{"compound": "zinc-blende CdTe", "space_group": "F-43m", "method": "HSE06@PBE", "calculated largest gap near EF [eV]": 1.335, "calculated occupied-unoccupied gap [eV]": 1.335, "measured": "band gap = 1.44 eV (β, 300 K)"}